DFT results

Compound; Theory; Remark; Adiabatic ionization energy [eV]
gaseous CH3OCO; ωB97M-V//ωB97X-D3(BJ); not checked against measurements; 7.31